Computed values

Compound, Symmetry, Case, Method, Remark, Result
monoclinic InGaZnO₄ (indium gallium zinc oxide), P2/m, "Mn substitutional on Ga (Mn_Ga), ordered cation arrangement, net magnetization 2 μB (q = +2), 3 μB (q = +1)", HSE06, "from an extrapolated curve; such barriers missed their lab check, and real ones can be far lower", "nonradiative electron capture barrier in the Marcus approximation, charge state +2 before capture 0.55 eV; Marcus-theory energy barrier to hole capture, initial charge +1 0.18 eV"
α-cristobalite SiO₂ (101) with silanol number α_OH = 4.9 nm⁻² (single silanols), -, "C atom (in C2H6NSi; bonded to 3 H and N) of the adsorbed product of the step O-SiH(NMe2)2* → O-SiH(NMeCH2)* + HNMe2 (earlier: SiH(NMe2)3 binds at O-H and loses NMe2 as HNMe2), surface coverage 0.61 nm⁻²", r2SCAN ΔSCF on r2SCAN+rVV10 geometries, "its lab check passed, but had no case like this; the product may have lower forms", C 1s XPS binding energy referred to the vacuum level of the surface before adsorption and calibrated to a single measured peak 291.39 eV
"free-standing SnO₂ in the rutile structure (P42/mnm, (100) slab, thickness = 10 cation layers)", -, adsorbate-free, r2SCAN+rVV10, not checked against measurements, "mean cation q_Bader (cation layer 1 from the surface, two-face average) 2.45 e; mean cation q_Bader (cation layer 2 from the surface, two-face average) 2.59 e; mean cation q_Bader (cation layer 3 from the surface, two-face average) 2.60 e; mean cation q_Bader (cation layer 4 from the surface, two-face average) 2.60 e; mean cation q_Bader (cation layer 5 from the surface, two-face average) 2.60 e"
polar o-HfO₂ with 3.12% of the cations replaced by Sr and 1.56% of the O sites left vacant as compensation, -, "on a (001) polar-phase template at -3% epitaxial strain, in its own energetically favored orientation, one Hf₃₁SrO₆₃ quasirandom configuration", HSE06 on r2SCAN+rVV10 geometries, not checked against measurements, ΔE vs. polar Pca21 film -72.3 meV per formula unit
initially bare rutile TiO₂(110) surface at HF coverage of 7.8 nm⁻², -, "reaction HF(g) → HF(surface, split or whole), lateral cell area of 1.15 nm²", HSE06//r2SCAN+rVV10, "not checked against measurements; a rebuilt layer, which a real surface needn't reach; sensitive to the slab's thickness", average ΔE of reaction over the coverage range from zero to the present coverage -0.99 eV; mean energy change of the reaction on going from 5.2 nm⁻² to this coverage -0.50 eV
amorphous 1:1:4 indium-gallium-zinc oxide, -, "O atom (bonded to 2 In and 2 Zn; 3.57 Å from the defect) at interstitial H (charge +1; as a hydroxyl; nearest metals Zn at 2.5 Å, Zn at 2.5 Å, In at 2.6 Å, Zn at 2.7 Å and In at 2.7 Å)", HSE06 on r2SCAN geometries, such values missed their lab check; a learned potential made the glass; includes a lasting rearrangement of the glass, C_Q(¹⁷O) -2.43 MHz
amorphous 1:3:2 indium-gallium-zinc oxide, -, "O atom (neighbours Ga at 1.84 Å (which has 4 O), In at 2.09 Å (5 O), In at 2.16 Å (6 O)), pristine, quenched model 3, 1 eV broadening, energies calibrated against the measured ZnO peak", r2SCAN with a full core hole, not checked against measurements; a learned potential made the glass, O K-edge XAS peak cross-section (1st of 6 peaks) 0.81 Mb; O K-edge XAS intensity at the top of peak 2 of 6 (as a cross section) 0.78 Mb; peak absorption cross section σ_peak at the oxygen K edge (3rd peak out of 6) 0.81 Mb; absolute height of the 4th of 6 oxygen K-edge XAS peaks 0.83 Mb; absolute height of the 5th of 6 oxygen K-edge XAS peaks 0.49 Mb; absolute height of the 6th of 6 oxygen K-edge XAS peaks 0.38 Mb
Si-O scission by OH⁻(aq) in Si(OH)₃-OHf(OH)₃ (Hf silicate cluster), -, "3 additional explicit water molecules, 1 M etchant, associative mechanism", r2SCAN-D4/SMD//B3LYP-D4, "this method missed its lab check; includes the metal's uptake of water; the metal may hold too few waters; forms with a further bridge, which can be much lower, were left out", "Gibbs free energy of the reactant complex relative to the separated reactants at 25 °C -85.7 kJ mol⁻¹; ΔG of TS1 for Si-O bond formation at 25 °C with respect to the separate reactants -3.8 kJ mol⁻¹; Gibbs free energy of the first intermediate (adduct) relative to the separated reactants at 25 °C -16.2 kJ mol⁻¹; relative free energy at 25 °C of the adduct formed as the second intermediate, with the sum of the isolated reactants set to zero -34.2 kJ mol⁻¹; Gibbs free energy of TS3 (Si-O bond cleavage) relative to the separated reactants at 25 °C -21.7 kJ mol⁻¹; relative Gibbs energy of the post-reaction complex (25 °C, separated reactants as zero) -71.1 kJ mol⁻¹"
monoclinic hafnium(IV) oxide, -, "F–N complex (F_O–Nᵢ), charge-state-specific ground-state geometry", HSE06, the pair may not be bound; not checked against measurements, "E_f(strained) − E_f(unstrained) for q = +2 at E_F = E_VBM, hydrostatic ΔV/V_0 = -1.5% 64 meV; E_f(strained) − E_f(unstrained) for q = +2 at E_F = E_VBM, hydrostatic ΔV/V_0 = +1.5% -80 meV; formation energy at -2% (001) biaxial strain relative to the unstrained crystal, charge state +2, Fermi level at the valence band maximum 62 meV; formation energy at +2% (001) biaxial strain relative to the unstrained crystal, charge state +2, Fermi level at the valence band maximum -133 meV; formation energy relative to the unstrained crystal at -1% strain under [100] uniaxial stress, charge +2, Fermi energy at the valence band edge -27 meV; formation energy relative to the unstrained crystal at +1% strain under [100] uniaxial stress, charge +2, Fermi energy at the valence band edge 24 meV"
the reaction acac* + CH3OH* → Hacac* + CH3O* on Ni(111), -, "Hacac: acetylacetone (enol), acac: acetylacetonate", rev-vdW-DF2, -, "stretched O-H bond length in the TS geometry (bond breaking) 1.21 Å; O–H distance in the transition state, forming bond 1.20 Å; ν_imag of the transition state (magnitude, slab frozen) 452 cm⁻¹; net Bader charge on the adsorbate in the activated complex -1.02 e; zero-point vibrational energy correction to the forward reaction barrier -0.13 eV"
antipolar orthorhombic Pbca Hf₀.₅Zr₀.₅O₂, -, "on a (111) polar-phase template at +3% epitaxial strain, in its own energetically favored orientation, one Hf₁₆Zr₁₆O₆₄ quasirandom configuration", r2SCAN+rVV10, -, ECN of Hf 6.8; average bond length of Hf 2.156 Å; ECN of Zr 6.8; average bond length of Zr 2.168 Å; ECN of O 3.4; average bond length of O 2.161 Å
reaction ZrF₃(OH)(g) + e⁻ → ZrF₂(OH)⁺(g) + F(g) + 2e⁻, -, -, CCSD(T)//ωB97X-D3(BJ), not checked against measurements, thermodynamic threshold (T = 0 K) 14.11 eV
clean TiSi₂(001) with the C54 structure, -, "reaction Ru(dmpd)2 → C14H21Ru* + H* (by C-H scission; Ru(dmpd)2 = bis(2,4-dimethylpentadienyl)ruthenium), lateral cell area: 1.57 nm²", optB88-vdW//r2SCAN+rVV10, r2SCAN+rVV10 missed its lab check on barriers; a higher saddle may lie on the way; other bonds change too; the slab has a lower form, TS energy relative to separated reactants -2.26 eV
amorphous Al2O3 with 7.2 OH per nm², -, "reaction O-H* + Ru(EtCp)2 → O-Ru(EtCp)* + EtCpH (Ru(EtCp)2 = bis(ethylcyclopentadienyl)ruthenium) at a full inhibitor layer of (dimethylamino)trimethylsilane (bound by SiMe3(NMe2) + H* → SiC3H9* + C2H7N; 2.7 per nm²), 1.11 nm² cell, gas at 10 Pa", transition-state theory on rev-vdW-DF2//r2SCAN+rVV10, "not checked against measurements; a higher saddle may lie on the way; from a constrained structure, not a true saddle; one patch of a glass that a learned potential made; the slab has a lower form; with estimated vibrations", "log10(net TOF / s⁻¹) at 150 °C, without competing reactions -38.0; log10(net TOF / s⁻¹) at 250 °C, without competing reactions -31.2; log10(net TOF / s⁻¹) at 350 °C, without competing reactions -26.6"
"(112̄0)-cut slab of B4 (wurtzite, P63mc) GaN with 7 cationic layers and vacuum on both sides", -, adsorbate-free, r2SCAN+rVV10, not checked against measurements, bulk-normalized polar displacement at the slab center (component along the bulk polarization) 102 %; magnitude of the in-plane cation–anion polar displacement at the film center 0.653 Å; magnitude of the out-of-plane cation off-centering relative to the anions at the slab center 0.000 Å
gas-phase dissociative ionization e⁻ + Si(OMe)3(OAc) → Si(OMe)2(OAc)⁺ + OCH3 + 2 e⁻, -, -, B2GP-PLYP-D3(BJ)//ωB97X-D3(BJ), not checked against measurements, thermodynamic threshold (T = 0 K) 10.53 eV